DFT results

| compound | space group | case | theory | result |
|---|---|---|---|---|
| CaSi2 | I41/amd | - | DFT (r2SCAN) | density of states within about 0.2 eV of the Fermi level 0.239 states/eV per atom |
| OsO2 | P42/mnm | +2% biaxial strain in the (001) plane | DFT-PBEsol | density of states within about 0.2 eV of the Fermi level 0.577 states/eV per atom; Drude plasma energy (mean over directions) 3.439 eV; Drude plasma energy (in the basal plane) 3.388 eV; Drude plasma energy (along c) 3.537 eV; resistivity times mean free path, ρλ (mean over directions) 13.02 10⁻¹⁶ Ω m²; resistivity times mean free path, ρλ (in the basal plane) 13.71 10⁻¹⁶ Ω m² |